Simulation summary

[r²SCAN] Nb (space group Im-3m), O interstitial defect, O at its preferred site, with 6 Nb in its coordination shell: shortest O-Nb distance = 2.07 Å, distance of O from the nearest ideal Nb site = 1.66 Å